First-principles data

Q: What does HSE06 hybrid DFT give for an undercoordinated C atom substituting for Si in the topmost layer and bonded only to three C near the boundary between SiO2 and the polar faces of 4H-SiC (model 4) (0.9 Å into the 4H-SiC from interface 1, the Si face, (0001), of 4H-SiC against SiO2, total charge -1, reaction: C-H → bare C + H in a nearby bond) (remark: one path at one site in one model; the bonds that change differ from those named; this method missed its lab check)?
A: The energy of the transition state relative to the neutral passivated site alone and an electron at the conduction edge of 4H-SiC is 5.01 eV.